Computed values

BaCa₂P₂ (space group #164) by DFT-PBEsol (remark: without LO-TO splitting) => highest Γ-point phonon frequency 247 1/cm
CsLu₂O₄Rb (space group #187) by DFT (r2SCAN) => computed band gap 3.20 eV
La3RuSb (space group Pm-3m) by DFT (r2SCAN) => volume per atom 31.8 Å³ per atom
I₆LuNa₃ (space group #146) by DFT-PBEsol => static k value 7.6
alpha-PbO2-type germanium dioxide, +4.5% shear strain between [010] and [100] by HSE06+BSE => refractive index at 589 nm including excitonic effects 2.021; vs experimental value: unstrained GeO2 (amorphous): refractive index 1.607 (at 589 nm)
CSiSn₂ (space group #5) by hybrid DFT (HSE06) => computed band gap 0.00 eV
Au₂Ga₂LaZn (space group #164) by DFT (r2SCAN) => bulk resistivity at room temperature 37.9 μΩ cm
CuSe₃SrY (space group #11) by DFT (r2SCAN) (remark: doubtful) => directionally averaged hole effective mass (harmonic mean) 0.889 mₑ